DFT results

The (001) surface of MgTa2O6 (P42/mnm) (9.2 Å film) was studied in DFT (PBEsol), where its surface energy per unit area equals 2.14 J/m^2.
A (1 0 0)-oriented surface of Na2BiSbO4 (C2, No. 5) (thickness t = 5.9 Å) was studied in PBE+D3, where its ionization potential (IP) equals 5.32 eV.